{"formula": "lanthanum titanium oxide (La3TiO)", "sg": "Pm-3m, cubic", "xc": "r²SCAN+rVV10", "largest site-resolved magnetic moment [Bohr magnetons]": 1.92, "net magnetization [T]": 0.00, "absolute value of the spin polarization at EF [%]": 0.00, "lowest energy among non-FM spin configurations, referenced to FM [meV per magnetic atom]": -127}
{"formula": "Ag-Ga compound Ag2Ga", "sg": "P-62m, hexagonal", "xc": "r²SCAN+rVV10", "net magnetic moment μ [μB per atom]": 0.00}
{"formula": "Na32Mn7TiO32", "sg": "P1", "xc": "r²SCAN+U", "shear modulus [GPa]": 29, "modulus of elasticity in tension [GPa]": 74}
{"formula": "magnesium beryllium sulfide (MgBe2S3)", "sg": "Cc, monoclinic", "case": "P_{S}", "xc": "r²SCAN, against HSE06's band edges", "defect donor level below the conduction band edge [eV]": 2.83, "acceptor transition level relative to the valence band maximum [eV]": 1.80, "ionisation energy of the defect's deepest level with respect to the closer band edge [eV]": 1.80}
{"formula": "gadolinium vanadium oxide (Gd3VO6)", "sg": "Cmc2_1, orthorhombic", "xc": "r²SCAN", "enthalpy of formation [eV/atom]": -3.42}
{"formula": "strontium praseodymium oxide (SrPr2O4)", "sg": "Pnma, orthorhombic", "xc": "r²SCAN", "volumetric mass density [g/cc]": 6.34, "decomposition energy (negative if stable) [meV/atom]": 33}
{"formula": "calcium manganese tungsten oxide (Ca2MnWO6)", "sg": "P2_1/c, monoclinic", "xc": "r²SCAN+U", "net magnetic moment μ [μB per atom]": 0.00}
{"formula": "barium titanium sulfide (Ba2TiS4)", "sg": "Pnma, orthorhombic", "xc": "HSE", "calculated energy band gap [eV]": 2.95}